AuTc(PO4)2 (space group P-1) was studied in r2SCAN shifted to the HSE06 gap, where its static index of refraction (electronic only) equals 2.12, its high-frequency dielectric constant equals 4.49, its n(589 nm) equals 2.77, its optical anisotropy Δn in the long-wavelength limit equals 0.404, its birefringence value (Δn) at λ = 589 nm equals 1.506 and its direct absorption onset at α = 1 μm⁻¹ equals 2.14 eV.
Within r2SCAN+rVV10 shifted to the HSE06 gap, Rb<sub>3</sub>BiPu<sub>2</sub>Se<sub>6</sub> (space group C2/m) is found to have a static index of refraction (electronic only) of 2.29, a high-frequency dielectric constant of 5.26, a n(589 nm) of 2.41, an optical anisotropy Δn in the long-wavelength limit of 0.181, a birefringence value (Δn) at λ = 589 nm of 0.239 and a direct absorption onset at α = 1 μm⁻¹ of 2.82 eV.
Within r2SCAN+U shifted to the HSE06 gap, MnFe<sub>5</sub>(PO<sub>4</sub>)<sub>6</sub> (space group P1) is found to have a static index of refraction (electronic only) of 1.87, a high-frequency dielectric constant of 3.50, a n(589 nm) of 1.97, an optical anisotropy Δn in the long-wavelength limit of 0.056, a birefringence value (Δn) at λ = 589 nm of 0.082 and a direct absorption onset at α = 1 μm⁻¹ of 2.38 eV.
Within r2SCAN shifted to the HSE06 gap, Ba<sub>2</sub>CaGa<sub>2</sub>O<sub>6</sub> (space group I4/mmm) is found to have a static index of refraction (electronic only) of 1.95, a high-frequency dielectric constant of 3.82, a n(589 nm) of 2.00, an optical anisotropy Δn in the long-wavelength limit of 0.055, a birefringence value (Δn) at λ = 589 nm of 0.067 and an Abbe number of 27.
Within r2SCAN shifted to the HSE06 gap, MgV2Rh3Sb3 (space group Cc) is found to have a static index of refraction (electronic only) of 4.35, a high-frequency dielectric constant of 18.9, a n(589 nm) of 5.57, an optical anisotropy Δn in the long-wavelength limit of 0.031, a birefringence value (Δn) at λ = 589 nm of 0.315 and a direct absorption onset at α = 1 μm⁻¹ of 1.43 eV.
Within r2SCAN shifted to the HSE06 gap, K<sub>2</sub>Cu<sub>2</sub>(SO<sub>4</sub>)<sub>3</sub> (space group P2<sub>1</sub>2<sub>1</sub>2<sub>1</sub>) is found to have a static index of refraction (electronic only) of 1.60, a high-frequency dielectric constant of 2.56, a n(589 nm) of 1.62, an optical anisotropy Δn in the long-wavelength limit of 0.052, a birefringence value (Δn) at λ = 589 nm of 0.060 and an Abbe number of 37.
Li<sub>2</sub>Ba<sub>2</sub>ThS<sub>5</sub> (space group C2/m) was studied in r2SCAN+rVV10 shifted to the HSE06 gap, where its static index of refraction (electronic only) equals 2.24, its high-frequency dielectric constant equals 5.00, its n(589 nm) equals 2.34, its optical anisotropy Δn in the long-wavelength limit equals 0.092, its birefringence value (Δn) at λ = 589 nm equals 0.106 and its Abbe number equals 16.
Nd<sub>2</sub>Fe<sub>2</sub>O<sub>3</sub>Se<sub>2</sub> (space group I4/mmm) was studied in r2SCAN shifted to the HSE06 gap, where its static index of refraction (electronic only) equals 2.34, its high-frequency dielectric constant equals 5.46, its n(589 nm) equals 2.43, its optical anisotropy Δn in the long-wavelength limit equals 0.159, its birefringence value (Δn) at λ = 589 nm equals 0.204 and its Abbe number equals 18.